DFT results

- zincblende zinc telluride, P-on-Te substitution, -1 charge state, T_d symmetry: r2SCAN average P–Zn bond length (4 bonds of the defect P, 64-site supercell, single k-point) 2.327 Å, total spin magnetic moment 0 Bohr magnetons